amorphous InGaO_x (In/Ga = 1/2), O atom (bonded to 1 In and 3 Ga; 3.75 Å from the defect) at an O vacancy holding two H (charge +2; as one H on metal and a hydroxyl; the missing O was bonded to 1 In and 2 Ga; nearest metals Ga at 1.9 Å, In at 2.2 Å, Ga at 2.5 Å, Ga at 2.8 Å and Ga at 3.6 Å) | DFT-r2SCAN (remark: not checked against measurements; a learned potential made the glass; without the cell's charged background, about 0.2 eV higher per unit of positive charge; with the core hole its sign may differ) | initial-state O 1s binding-energy shift (relative to its element's mean in the defect-free film) 0.26 eV | initial-state O 1s binding-energy shift (relative to the same atom without the defect) 0.13 eV
TiN [Fm-3m], kink in the step along [010] on the (100) surface, unreconstructed stepped (13 -1 3) surface, kink–kink distance 6.3 Å, terrace width 9.1 Å, kink enriched in nitrogen by 0.5 atoms with respect to bulk and terrace stoichiometry | DFT-PBEsol | lowering of the kink energy by relaxation 467 meV | number of missing neighbours per kink (within 2.53 Å, beyond the straight step's) 1
α-quartz SiO2(0001) with 9.7 F per nm², etch step (*O)SiF3 + Cl2(g) → *OCl + SiClF3(g) (Cl2 breaking the last Si-O back bond; once the site has reacted with 1 HF), 1.44 nm² cell | RPBE//r²SCAN+rVV10 (remark: r2SCAN+rVV10 missed its lab check on barriers; a lower path may exist) | activation barrier (from the adsorbed state) 2.76 eV | transition-state energy (relative to the separated reactants) 2.89 eV | reverse barrier (from the adsorbed products) 1.51 eV | overall barrier (largest rise from any state to a later one, desorption included) 2.89 eV
SiH3CH3 adsorbed on tetragonal MoSi2(110) with mixed Mo/Si termination | detailed balance with unit sticking on optB88-vdW//rev-vdW-DF2 (remark: the same calculation in rev-vdW-DF2 missed its lab check on binding energies) | log10 of the desorption rate constant in s⁻¹ (200 °C) 3.0 | log10 of the desorption rate constant in s⁻¹ (300 °C) 5.3 | log10 of the desorption rate constant in s⁻¹ (400 °C) 6.8
amorphous In-Zn oxide (In:Zn = 1:2), Zn atom (with a share of the trapped electrons; neighbours O at 2.00, 2.08 and 2.24 Å; nearest metal Zn at 2.44 Å; 1.53 Å from the defect) at an O vacancy (charge 0; the missing O was bonded to 3 Zn; nearest metals Zn at 1.5 Å, Zn at 1.7 Å, Zn at 1.7 Å, Zn at 2.9 Å and Zn at 3.2 Å) | DFT-r2SCAN (remark: such values missed their lab check; a learned potential made the glass; the sign means little, as η is near 1) | quadrupole coupling C_Q of ⁶⁷Zn -21.0 MHz | field-gradient asymmetry η 0.98
amorphous Ga-Zn oxide (Ga:Zn = 1:1), Ga atom (neighbours O at 1.86, 1.90 and 1.91 Å; H at 1.56 Å; nearest metal Ga at 2.93 Å; 1.56 Å from the defect) at an O vacancy holding one H (charge -1; as H on metal; the missing O was bonded to 1 Ga and 3 Zn; nearest metals Ga at 1.8 Å, Zn at 2.6 Å, Zn at 2.6 Å, Zn at 2.7 Å and Ga at 2.8 Å) | HSE06 ΔSCF on r²SCAN geometries (remark: not checked against measurements; a learned potential made the glass; metals trap two of the electrons; includes a lasting rearrangement of the glass; without the cell's charged background, about 0.2 eV higher per unit of positive charge) | core-level Ga 2p binding-energy shift (relative to its element's mean in the defect-free film) 0.56 eV
4H-SiC, Cl_C-B_C complex, most stable geometry for each charge state | DFT-HSE06 (remark: its two charges lie on unlike sites or axes; not checked against measurements) | transition level above valence band (+1/0) 2.39 eV | pressure coefficient of the transition level's height above the valence band (+1/0) 4 meV/GPa | pressure coefficient of the transition level's depth below the conduction band (+1/0) -2 meV/GPa
pristine p(2×2)-reconstructed Ge(100) with buckled dimers, surface Ge atom (bonded to 3 Ge, and to Pt of the adsorbate; 0.2 Å below the adsorbate-free surface's top heavy atom; one of 2 alike) beside intact adsorbed Pt(MeCp)Me3, 0.78 nm⁻² coverage | r²SCAN ΔSCF on r²SCAN+rVV10 geometries (remark: its lab check passed, but had no case like this; partly dissociated, with a bond stretched by over 18%; a 3p hole stands in for the 3d one; at best metastable, as a reacted form is lower) | core-level Ge 3d5/2 binding energy (from the vacuum level of the adsorbate-free surface, calibrated to one measured line) 33.21 eV | core-level Ge 3d5/2 binding-energy shift (relative to the substrate's own line) -0.59 eV | initial-state part of the Ge 3d5/2 shift (relative to the substrate's own line) -0.57 eV | final-state (screening) part of the Ge 3d5/2 shift (relative to the substrate's own line) -0.02 eV
adsorbate-free Ru(0001) surface, ordered monolayer of the phosphonic acid C12H27O3P (R-PO(OH)2 → RPO3H* + ½ H2, R = dodecyl), grafting density 3.17 molecules/nm², 1 per simulation cell | rev-vdW-DF2 (remark: this kind of calculation missed its lab check) | monolayer thickness (from the uncoated surface's top atom to the molecules', not counting H) 12.4 Å
hydroxylated (111) surface of bixbyite Y2O3 with a bridging OH density of 3.1 nm⁻², band of the rock of CH3 bonded to Si (the highest in wavenumber of 3 such; 3 modes per cell) at the reacting site after the step O-H* + SiMe3(NMe2) → O-SiMe3* + HNMe2, 1.9 nm² supercell | DFT-PBEsol (remark: such values missed their lab check in r2SCAN+rVV10; the product may have lower forms) | harmonic wavenumber (intensity-weighted mean) 816 cm-1
aqueous-phase scission of the silicon–oxygen bond in Si(OSiH3)F2-OSiH3 (a molecular model for SiO2) by the F⁻ ion, 2 extra explicit H2O, [etchant] = 1 M, associative pathway | LC-ωPBE-D3(BJ)/SMD//B3LYP-D4 (remark: this method missed its lab check) | Gibbs energy of the reactant complex relative to the separated reactants (25 °C) 39.4 kJ/mol | Gibbs energy of the first intermediate relative to the separated reactants (adduct, 25 °C) -16.9 kJ/mol | Gibbs energy of the second transition state relative to the separated reactants (Si-O forms, 25 °C) 13.2 kJ/mol | Gibbs energy of the second intermediate relative to the separated reactants (adduct, 25 °C) 9.7 kJ/mol | Gibbs energy of the third transition state relative to the separated reactants (2 H transfers, 25 °C) 42.8 kJ/mol | Gibbs energy of the third intermediate relative to the separated reactants (adduct, 25 °C) 31.4 kJ/mol
Al(iPr-amd)Cl adsorbed on Al-terminated Ni2Al3(10-11), iPr-amd: N,N'-diisopropylacetamidinate | r²SCAN+rVV10//rev-vdW-DF2 (remark: the same calculation in rev-vdW-DF2 missed its lab check) | formation energy (against Al(s), CH4(g), NH3(g), HCl(g) and H2(g)) 3.23 eV